Computed values

DFT-r2SCAN predicts that a (10-14) slab of trigonal dititanium carbide in R-3m, no. 166 has a surface energy σ of 2.04 J m⁻².